Computed values

With HSE06 ΔSCF on r2SCAN geometries, we obtain for the nearest metal to an H on metal at an O vacancy holding two H (charge 0) in amorphous-phase InGaZnO4 (remark: not checked against measurements; a learned potential made the glass; some sites include a lasting rearrangement of the glass) a mean shift in Ga 2p core-electron binding energy (ΔCEBE) across 7 sites where the atom is gallium, measured from that element's average in the defect-free film of 0.08 eV, a Ga 2p BE shift vs. the defect-free film's Ga mean (lowest of 7 Ga sites) of -0.33 eV, a ΔBE(Ga 2p) relative to the Ga mean in the defect-free film (max of 7 Ga sites) of 0.32 eV, a 1σ spread of the Ga 2p core-level binding-energy shift over 7 sites where that atom is Ga of 0.23 eV, a mean shift in In 3d core-electron binding energy (ΔCEBE) across 8 sites where the atom is indium, measured from that element's average in the defect-free film of 0.02 eV and an In 3d BE shift vs. the defect-free film's In mean (lowest of 8 In sites) of -0.30 eV.